Computed values

Q: What does PET-OMAD-S (machine-learned potential) give for LaPtSn3 (space group I4mm)?
A: The lowest optical phonon at the zone centre (negative if imaginary) is 25.73 cm⁻¹.

Task: estimate the DFT-PBEsol result for Li2Na2SeTe (space group P4mm) (remark: doubtful: two programs disagree under PBEsol).
Answer: birefringence (extraordinary less ordinary index) -0.125

Task: estimate the hybrid DFT (HSE06) result for CaRh2Sn2 (space group Fmmm).
Answer: volume 21.5 Å³/atom

Q: What does PBEsol+DMFT give for NbSn2PtS8 (space group P2/m)?
A: The largest lasting moment of a d shell in the paramagnet is 0.457 μB, the largest instantaneous moment of a d shell is 1.684 μB and the mass enhancement of the quasiparticles is 1.290.

Q: What does HLE16 give for Pb3ZnSeTe3 (space group Amm2)?
A: The mean electronic relative permittivity is 10.63 and the long-wavelength refractive index (mean over directions) is 3.260.

Task: estimate the hybrid DFT (HSE06) result for LaMgGa2Al (space group I-4m2).
Answer: formation energy -0.55 eV/atom

Q: What does PET-OMat-S (machine-learned potential) give for Ta2Si3C4Ge (space group I-4m2) (-4.5% biaxial strain in the (110) plane)?
A: The energy relative to the unstrained cell is 29.46 meV/atom and the mean in-plane stress, positive in tension is -7.744 GPa.

Task: estimate the r2SCAN+D4 result for Ca2LaAgF8 (space group I4/mmm).
Answer: mean electron effective mass 0.62 m_e